Simulation summary

Compound & Space group & Case & Method & Remark & Result \\
\hline
samarium ruthenium silicide SmRuSi & P4/nmm & - & TPSS & - & DOS within ~0.2 eV of EF 2.159 states/eV per atom; spin polarization around the Fermi energy 82.78 %; highest spin magnetic moment among all atomic sites 5.383 μ_B \\
Zr2CO & R-3m & at 7.5 GPa & LAK & - & DOS within ~0.2 eV of EF 0.268 states/eV per atom; average vF 7.275 10⁵ m/s \\
intermetallic WRuIrCo & Pmmm & on the lattice of NbRuIrCo & r2SCAN & - & DOS within ~0.2 eV of EF 0.469 states/eV per atom; average vF 4.954 10⁵ m/s; highest spin magnetic moment among all atomic sites 0.000 μ_B \\
hcp Au & P63/mmc & - & PBEsol & - & DOS within ~0.2 eV of EF 0.298 states/eV per atom; average vF 12.91 10⁵ m/s \\
PtCuAsS₂ & Cmc2₁ & +2.4% uniaxial strain along [010] & r2SCAN+SOC & doubtful & DOS within ~0.2 eV of EF 0.069 states/eV per atom \\
zirconium nickel germanide ZrNiGe₂ & Pmn2₁ & +1.5% biaxial strain in the (001) plane & PBE & - & DOS within ~0.2 eV of EF 0.429 states/eV per atom; strain energy 4.149 meV atom⁻¹; mean in-plane normal stress in the tension-positive convention 2.853 GPa \\
CuPt-ordered Ga2AsSb & R3m & - & PBE & doubtful & DOS within ~0.2 eV of EF 0.031 states/eV per atom \\
CoPtNi2Si4 & Pm & -1.2% biaxial strain in the (001) plane & r2SCAN & - & DOS within ~0.2 eV of EF 0.259 states/eV per atom; strain energy 4.065 meV atom⁻¹; mean in-plane normal stress in the tension-positive convention -4.353 GPa \\